Calculated properties

a Ga vacancy with added H near the interface of amorphous SiO2 on β-Ga2O3(-201) (2.5 Å into the β-Ga2O3 from interface 1) was studied in TASK (remark: one site in one model; includes a wider rearrangement of the stack; the same calculation in HSE06 missed its lab check), where its (+2/+1) defect level above E_V of β-Ga2O3 equals 0.89 eV, its (+1/0) defect level above E_V of β-Ga2O3 equals 0.66 eV and its (0/-2) defect level above E_V of β-Ga2O3 equals 1.24 eV.